crystal	symmetry	method	result
Tl3BSeS2	P21/m	r2SCAN+rVV10	mean Bader basin volume V_Bader of Tl 29.1 Å³; mean Bader basin volume V_Bader of B 5.1 Å³; mean Bader basin volume V_Bader of Se 30.3 Å³; mean Bader basin volume V_Bader of S 27.7 Å³
BP4S3Br3	#11	r2SCAN+rVV10	mean Bader basin volume V_Bader of B 4.5 Å³; mean Bader basin volume V_Bader of P 20.6 Å³; mean Bader basin volume V_Bader of S 27.9 Å³; mean Bader basin volume V_Bader of Br 35.3 Å³
Ca3Al2As4	#58	r²SCAN	mean Bader basin volume V_Bader of Ca 14.4 Å³; mean Bader basin volume V_Bader of Al 7.8 Å³; mean Bader basin volume V_Bader of As 39.6 Å³
Li5In4	P-3m1	r²SCAN	mean Bader basin volume V_Bader of Li 4.1 Å³; mean Bader basin volume V_Bader of In 38.3 Å³